* Li5Al6H4 [R-3m]: r²SCAN+rVV10 energy above competing phases 37 meV/atom
* Sc$_{5}$Ru$_{3}$ [P6$_{3}$/mcm, no. 193]: r²SCAN+rVV10 net moment 0.00 μB/atom
* Mo2Ga2C [P63/mmc]: DFT (r2SCAN) share of sunlight that a flat surface absorbs 46 %, plasmonic quality −ε1/ε2 at 532 nm 0.00, reflectance at 532 nm 53 %, transmittance of daylight through a film 10 nm thick 17 %, contrast of the reflectance between polarisations at 532 nm 3 points
* Pb2Al2O5 [C2/c]: DFT (r2SCAN) volume 15.6 Å³/atom
* ordered Ba$_{0.5}$Sr$_{0.5}$Tl$_{3}$ [P4/mmm, no. 123]: DFT-PBE density 9.19 g/cm³, energy above competing phases 33 meV/atom, cohesive energy 2.20 eV/atom, states at Fermi level 0.72 per eV per atom
* LiMg$_{4}$Sb$_{3}$ [R$\bar{3}$m, no. 166]: DFT (r2SCAN) volume 26.9 Å³/atom
* MoS$_{2}$ [P6$_{3}$/mmc, no. 194]: a calculation of masses (PBEsol's bands fitted to HSE06's, with spin-orbit coupling) assured complexity factor of the holes in HSE06 1, assured density-of-states mass of the holes in HSE06 0.62 mₑ
* Ca$_{2}$Ti$_{3}$N$_{5}$ [R$\bar{3}$m, no. 166]: DFT (r2SCAN) energy of formation -1.69 eV/atom